At the r2SCAN meta-GGA level, SrCaMg30O32 (space group P4/mmm, no. 123) shows an energy spacing of the two uppermost valence bands of 0.00 eV.
At the r2SCAN+rVV10 level, Ba3In2P4 (space group C2/c, no. 15) shows an electron effective mass along b of 0.43 mₑ, an electron effective mass at 12° from the c axis of 0.81 mₑ and an electron effective mass at 12° from the normal to the bc plane of 1.6 mₑ.
According to r2SCAN meta-GGA, V4GaC2 (space group Cmcm, no. 63) has a net magnetization of 0.00 μB per atom.
At the r2SCAN meta-GGA level, NiPd3S4 (space group P42/m, no. 84) shows an average volume per atom of 16.7 Å³ per atom.
According to r2SCAN+U, Mg2NiNb2O8 (space group C2/c) has an energy above the hull (EAH) of 26 meV atom⁻¹ and a crystal density of 4.92 g/cm3.
At the r2SCAN+rVV10 level, Si3H (space group R-3m, no. 166) shows an energy spacing of the two uppermost valence bands of 0.00 eV.
At the r2SCAN meta-GGA level, Li2Sr3Si2 (space group Pbcm) shows an energy spacing of the two uppermost valence bands of 0.13 eV.
At the r2SCAN meta-GGA level, Y16Mg3Pd4Al (space group R3m, no. 160) shows a nearest-neighbour Y–Pd distance of 2.86 Å, a NN Mg–Mg separation of 3.07 Å, a nearest-neighbour Mg–Al distance of 3.11 Å, a nearest-neighbour Y–Al distance of 3.24 Å and a nearest-neighbour Y–Mg distance of 3.36 Å.
According to r2SCAN meta-GGA, Y12Co5Bi (space group Immm, no. 71) has a heat of formation of -0.21 eV atom⁻¹.
According to r2SCAN+rVV10, Zn3AsICl2 (space group Pm) has a computed E_g^dir (with SOC) of 1.69 eV.
At the r2SCAN+U level, NiMnO2F2 (space group P2/c, no. 13) shows an average electron effective mass of 7.70 mₑ.
At the r2SCAN meta-GGA level, Nb5Ir (space group Cmmm) shows a ratio of absorption cross-section to particle volume for a small sphere suspended in water at wavelengths of 400 to 700 nm of 10 μm²/μm³ and a ratio of absorption cross-section to particle volume for a small sphere suspended in water at wavelengths of 700 to 1350 nm of 3.3 μm²/μm³.